DFT results

compound	symmetry	system	method	remark	computed electronic band gap [eV]	expt.
A15 Nb3Sn	Pm-3n	-2% biaxial strain in the (110) plane	HSE12s	-	0.00	unstrained Nb3Sn (A15, Pm-3n): band gap = 0 eV (a metal, no gap)
Pb2Cd2SeTe3	I4/mmm	in the Sn2Cd2SeTe3 lattice	LDA	-	0.00	-
In3Ga2As2Sb3	C2	in the In3Ga2P2Sb3 lattice	optB88-vdW	-	0.00	-
Ca4SbS2Cl	I4/mmm	-	TPSSh	-	1.85	-
chromium diarsenide (CrAs2)	Pa-3	-	rSCAN	-	0.00	-
MnFeZn2	I4/mmm	under 3 GPa pressure	HISS	-	0.00	-
AgAlSeSO8	Cm	-	M06-SX	-	5.07	-
W2SnS6	P3m1	-	HSE06+D3(BJ)	doubtful	0.40	-
C14H4S12	P-1	under 2 GPa pressure	HSE06+D3	-	1.79	-
Zn3CuS4	P-43m	+2% uniaxial strain along [111]	GGA-PBEsol	-	0.00	-
double perovskite Ca2CoWO6	-	spin-restricted	HSE	-	0.00	-
caesium lead bromide (CsPbBr3)	P4/mbm	uniaxial [100] strain of -3%, laterally clamped	TASK	-	3.09	-